Simulation summary

β-Si3N4 (space group P63/m), oxygen in an interstitial position adjacent to a boron-for-silicon substitution by HSE06 hybrid DFT (remark: the host may rearrange around B_Si–O_i(-3); B_Si–O_i can rearrange into a lower defect; shallow levels aren't counted) -> lowest stable charge -3 e
rhombohedral K3Ag3As2 (space group R-3m) by r2SCAN+rVV10 with HSE06 band edges (remark: only lower bounds) -> p type limit above valence band -0.62 eV, n type limit below conduction band -0.33 eV
cubic Hf3Al3N (space group Fd-3m), dilute oxygen-for-nitrogen substitution by r2SCAN meta-GGA -> heat of solution at saturation 0.47 eV, change of volume -0.6 Å³ per solute atom
MgO, migration of the oxygen interstitial, path: the easiest by r2SCAN on a learned potential's paths -> migration barrier 1.06 eV
tetragonal BaCu2O2 (space group I41/amd), (100) surface, half a layer of Cu termination above BaCuO2, from the bulk band edges by r2SCAN meta-GGA -> ionization potential 3.45 eV
cubic Ca19Ag8N7 (space group Fm-3m), (311) surface, 2 Ca (out of Ca7Ag) termination above Ag, N, N, Ca5Ag (out of Ca7Ag) and 2 N by r2SCAN meta-GGA -> work function 3.00 eV
θ-Al2O3, vacancy-mediated carbon diffusion on the oxygen sublattice, charge state -2 by HSE06 hybrid DFT (remark: At the highest saddle the closed shell isn't the lowest electronic state; this method missed its lab check) -> migration barrier (along [0 1 0]) 4.11 eV
trigonal Li2Pt(IO3)6 (space group P3), hydrogen in an interstitial position by r2SCAN with HSE06 band edges (remark: further charges may be stable) -> emission width at 300 K (hole capture at charge 0) 0.64 eV
C14 TaFe2, dilute Te dopant by r2SCAN meta-GGA (remark: it replaces Fe) -> heat of solution at saturation 1.50 eV, change of volume 8.2 Å³ per solute atom
orthorhombic CaPd5P2 (space group Immm), (011) surface, half a layer of Ca termination above Pd by r2SCAN meta-GGA -> surface energy 1.27 J/m²
MoNbC (space group P-31m), substitutionally disordered alloy by r2SCAN meta-GGA -> mixing energy -34.2 meV/atom, interaction parameter -0.205 eV per shared site, density 8.44 g/cm³, volume above Vegard's law -0.4 %
rhombohedral ordered CdSe0.2S0.8 (space group R3m), (01-120) surface, Cd5SeS4 termination above Cd5SeS4, from the bulk band edges by HSE06 hybrid DFT -> ionization potential 6.28 eV